DFT results

According to LAK on r2SCAN geometries, an O atom (bonded to 2 Ga; 1.71 Å from the defect) at interstitial H (charge +1; as a hydroxyl; nearest metals Ga at 2.3 Å, Ga at 2.3 Å, Ga at 2.5 Å, Ga at 3.3 Å and Ga at 3.3 Å) in a-Ga-Zn-O (cation ratio Ga:Zn = 5:1) (remark: such values missed their lab check; a learned potential made the glass) has a quadrupole coupling C_Q of ¹⁷O of -4.17 MHz.

According to ωB97M-V/C-PCM//B3LYP-D4, the aqueous cleavage of the Si-C bond of Si(OH)2-CH2 in the ring Si(OH)2CH2(SiH2CH2)2 (a cluster model of SiC or SiCO) by HF2⁻ (extra explicit waters: 3, etchant: 1 M, mechanism: associative) (remark: this method missed its lab check) has a Gibbs energy of the reactant complex relative to the separated reactants (25 °C) of 15.9 kJ/mol, a Gibbs energy of the first transition state relative to the separated reactants (Si-F forms, 25 °C) of 78.9 kJ/mol, a Gibbs energy of the intermediate relative to the separated reactants (adduct, 25 °C) of 54.4 kJ/mol, a Gibbs energy of the second transition state relative to the separated reactants (Si-C breaks and 3 H transfers, 25 °C) of 150.4 kJ/mol and a Gibbs energy of the product complex relative to the separated reactants (25 °C) of -76.9 kJ/mol.

According to ωB97X-D3(BJ) (ωB97X-V for some structures), an intermediate in the gas-phase exchange of ligands between WH(O)F3 and BH3 to give WH2(O)F2 and BH2F (S = 0, new bonds formed and old bonds not yet broken) has an entropy at 298 K and 1 bar relative to the separated reactants of -147.6 J/(mol K).

According to r²SCAN, a Ga atom (bonded to 4 O; 3.67 Å from the defect) at an O vacancy (charge +2; the missing O was bonded to 3 Ga; nearest metals Ga at 2.1 Å, Ga at 2.1 Å, Ga at 2.2 Å, Ga at 3.1 Å and Ga at 3.1 Å) in Ga2O3 in the amorphous phase (remark: not checked against measurements; a learned potential made the glass; without the cell's charged background, about 0.2 eV higher per unit of positive charge; with the core hole its sign may differ) has an initial-state Ga 1s binding-energy shift (relative to its element's mean in the defect-free film) of 0.22 eV and an initial-state Ga 1s binding-energy shift (relative to the same atom without the defect) of 0.26 eV.